* Al₂In₂P₃As [#38]: PBE (remark: doubtful: it includes the strain energy of another functional's geometry) mixing enthalpy with respect to Amm2 In₄P₃As and Amm2 Al₄P₃As 15.16 meV atom⁻¹